Compound, Space group, Case, Method, Remark, Result
BaAs₃, No. 12, -, GAM, -, density of states within about 0.4 eV of the Fermi level 0.135 states/eV per atom
Cu₃AsS₃Se, No. 8, -, LDA, -, density of states within about 0.4 eV of the Fermi level 0.309 states/eV per atom
Sr₂Zn₄In₃Ge, No. 21, -, PBEsol, -, density of states within about 0.4 eV of the Fermi level 0.356 states/eV per atom
BaGa₃Al₄, No. 123, "neutral Ga-site vacancy (5-fold site), 32-atom supercell", r²SCAN, -, density of states within about 0.4 eV of the Fermi level 0.263 states/eV per atom
La4Al3O10, I4/mmm, -, PBEsol, -, density of states within about 0.4 eV of the Fermi level 0.210 states/eV per atom; shear modulus (Hill average) 105.8 GPa; Young's modulus (Hill average) 268.4 GPa; elastic constant C11 306.2 GPa; elastic constant C12 134.3 GPa; elastic constant C13 136.7 GPa
Ti₄MoAl₃, No. 8, "Si on the Al site (next to 4 Al, 2 Mo and 6 Ti), 1 in every 15 substituted", r²SCAN, -, density of states within about 0.4 eV of the Fermi level 0.770 states/eV per atom
Sc5O2, C2/c, "C substituting for O, 12.5% C", PBEsol, -, density of states within about 0.4 eV of the Fermi level 1.071 states/eV per atom
Sr₃Mg₃Sn₂O, No. 1, -, MS-PBEl, -, density of states within about 0.4 eV of the Fermi level 0.256 states/eV per atom
Cr4BiSe8, R-3m, "Al substituting for Cr (site 1 of 2), 1 in 8", LDA, -, density of states within about 0.4 eV of the Fermi level 0.510 states/eV per atom; spin polarisation near the Fermi level 75.79 %; net spin moment of the cell 19.15 μB; largest spin moment on one atom 2.933 μB
anti-NiAs-type niobium(III) nitride, -, "As on the Nb site, 1 in every 24 substituted", mBEEF, -, density of states within about 0.4 eV of the Fermi level 0.208 states/eV per atom
CaCu₂Al₃, No. 191, -, HSE06, doubtful, density of states within about 0.4 eV of the Fermi level 0.209 states/eV per atom
SrCo₂GeP, No. 107, "Pb on the Ge site, 1 in every 5 substituted", BEEF-vdW, -, density of states within about 0.4 eV of the Fermi level 0.617 states/eV per atom
Ta₃Cu₂AuZn₆, No. 65, -, PBEsol, -, density of states within about 0.4 eV of the Fermi level 0.363 states/eV per atom; shear modulus (Hill average) 63.10 GPa; Young's modulus (Hill average) 166.8 GPa; highest zone-centre vibration of the computed cell 215.7 cm⁻¹; energy of mixing from TaCuZn2 and TaAuZn2 in the P4/mmm structure 0.114 meV/atom; Poisson's ratio (Hill average) 0.322
HfTiSe₂Te₂, No. 164, "neutral Te-site vacancy, 54-atom supercell", LDA, -, density of states within about 0.4 eV of the Fermi level 0.571 states/eV per atom
Mg2Pd3Sn2, R3m, -, LAK, -, density of states within about 0.4 eV of the Fermi level 0.361 states/eV per atom
La₄RhPd, No. 124, "neutral La-site vacancy, 24-atom supercell", HSE06, -, density of states within about 0.4 eV of the Fermi level 0.864 states/eV per atom
Ru₂Al₃, No. 139, -, HSE06, -, density of states within about 0.4 eV of the Fermi level 0.188 states/eV per atom
IrCuO₄, No. 109, "neutral Ir-site vacancy, 24-atom supercell", v2-sregTM, -, density of states within about 0.4 eV of the Fermi level 0.615 states/eV per atom
Mg₂Ga, No. 194, "Li on the Mg site, 1 in every 36 substituted", WC, -, density of states within about 0.4 eV of the Fermi level 0.407 states/eV per atom
Ti3TaC2, R-3m, "Ge substituting for C (next to 6 Ti), 1 in 8", r²SCAN, -, density of states within about 0.4 eV of the Fermi level 0.678 states/eV per atom
Sc₂ZrS₃, No. 194, -, HSE06, -, density of states within about 0.4 eV of the Fermi level 0.326 states/eV per atom
Pt₅AgZn₄, No. 123, "neutral Ag antisite on the Pt site (site 2 of 3), 40-atom supercell", r²SCAN, -, density of states within about 0.4 eV of the Fermi level 0.246 states/eV per atom
ScNb2Rh9, P4/mmm, "Pt substituting for Rh (site 4 of 4), 5.56% Pt", HSE06, -, density of states within about 0.4 eV of the Fermi level 0.483 states/eV per atom
UNi₄In, No. 216, "Ge on the In site, 1 in every 4 substituted", r²SCAN, -, density of states within about 0.4 eV of the Fermi level 1.044 states/eV per atom; largest spin moment on one atom 1.510 μB
Cr2B, I4/mcm, "Te substituting for B, 1 in 8", r²SCAN+SOC, -, density of states within about 0.4 eV of the Fermi level 0.834 states/eV per atom
Nb₃Cr₅N₄, No. 99, "Ti on the Cr site (site 2 of 5), 1 in every 20 substituted", r²SCAN, doubtful, density of states within about 0.4 eV of the Fermi level 0.326 states/eV per atom; spin polarisation near the Fermi level -18.63 %; net spin moment of the cell 6.269 μB; largest spin moment on one atom 2.503 μB
Y₅Ni₂Te, No. 69, -, PBEsol, doubtful: it relaxed to a cell whose proportions differ from the given one's by over 8%, density of states within about 0.4 eV of the Fermi level 1.014 states/eV per atom
CaCr₂B₆, No. 71, "neutral Ca antisite on the Cr site, 27-atom supercell", BEEF-vdW, -, density of states within about 0.4 eV of the Fermi level 0.370 states/eV per atom
fluorite-type platinum dialuminide, -, "Sb on the Pt site, 1 in every 16 substituted", r²SCAN+SOC, -, density of states within about 0.4 eV of the Fermi level 0.350 states/eV per atom
La₃Pd, No. 63, "neutral La-site vacancy (14-fold site), 24-atom supercell", optB88-vdW, -, density of states within about 0.4 eV of the Fermi level 1.281 states/eV per atom
Ni₂AlP, No. 14, -, r²SCAN, -, density of states within about 0.4 eV of the Fermi level 0.297 states/eV per atom
Y₂RuNi₃P₄, No. 115, "neutral P-site vacancy (site 1 of 3), 30-atom supercell", HSE12s, -, density of states within about 0.4 eV of the Fermi level 0.352 states/eV per atom